Computed values

crystal; symmetry; system; method; remark; peak relaxation-time-normalized power factor at 300 K with S at least 100 μV K⁻¹ in absolute value [×10¹⁰ W/(m K² s)]; peak relaxation-time-normalized power factor at 600 K with S at least 100 μV K⁻¹ in absolute value [×10¹⁰ W/(m K² s)]
Ca2MgSb2; Cmc21; hole transport; r2SCAN+SOC; The undoped crystal's own electrons and holes change the coefficient by 10 μV/K or more up to 10¹⁸ per cm³ at 900 K, and the second set's often at heavier doping and lower temperature too. Those values hang on the gap, and on giving electrons and holes the same relaxation time. r2SCAN usually makes a gap too narrow. HSE06 gives these bands a gap of 0.85 eV; 2.5; 9.0